DFT results

crystal  space group  system  theory  remark  result
cubic yttria  Ia-3, no. 206  Si-vacancy pair (SiY–VY), defect charge -2, Y site with CN = 6, host d(Y–O) = 2.25–2.33 Å  r²SCAN  such values missed their lab check  initial-state O 1s binding-energy shift from the perfect crystal (one atom 1.3 Å from the defect's centre) -0.50 eV; initial-state O 1s binding-energy shift from the perfect crystal (one atom 2.6 Å from the defect's centre) 0.39 eV; initial-state O 1s binding-energy shift from the perfect crystal (one atom 2.7 Å from the defect's centre) 0.38 eV; initial-state O 1s binding-energy shift from the perfect crystal (one atom 2.8 Å from the defect's centre) -1.22 eV; initial-state O 1s binding-energy shift from the perfect crystal (one atom 3.2 Å from the defect's centre, the lower in value of 2 sorts there) -1.26 eV; initial-state O 1s binding-energy shift from the perfect crystal (one atom 3.2 Å from the defect's centre, the higher in value of 2 sorts there) -1.09 eV
bare Cu(100)  -  C atom (in C2H6Al; bonded to 3 H and Al) of the adsorbed product of the step AlMe3 → AlMe2* + Me*, coverage 0.99 per nm²  RPBE ΔSCF on r2SCAN+rVV10 geometries  its lab check passed, but had no case like this; the product may have lower forms  core-level C 1s binding energy (from the Fermi level, calibrated to one measured line) 283.38 eV